With r2SCAN + SOC, we obtain for conduction-band electrons in orthorhombic Na₂S₅ [Pnma] a thermoelectric power at 600 K and a carrier density of 1e+18 cm⁻³ of -736 μV/K, a thermoelectric power at 600 K and a carrier density of 1e+19 cm⁻³ of -538 μV/K, a thermoelectric power at 600 K and a carrier density of 1e+20 cm⁻³ of -341 μV/K and a thermoelectric power at 600 K and a carrier density of 1e+21 cm⁻³ of -150 μV/K.

With HSE06 + SOC, we obtain for holes in 27R-SiC a thermoelectric power at 600 K and a carrier density of 1e+18 cm⁻³ of 679 μV/K, a thermoelectric power at 600 K and a carrier density of 1e+19 cm⁻³ of 481 μV/K, a thermoelectric power at 600 K and a carrier density of 1e+20 cm⁻³ of 287 μV/K and a thermoelectric power at 600 K and a carrier density of 1e+21 cm⁻³ of 121 μV/K.